First-principles data

Calculations on an O vacancy near the SiO<sub>2</sub>/4H-SiC(1-100) interface (site in the amorphous SiO<sub>2</sub> film, 3.2 Å off interface 2, CN = 2 (Si)) with hybrid DFT (HSE06) (remark: one site in one model; shallow levels aren't counted) yield a thermodynamically stable charge state with E<sub>F</sub> at the 4H-SiC valence band maximum of 2 e and a stable charge state at the CBM of 4H-SiC of 0.00 e.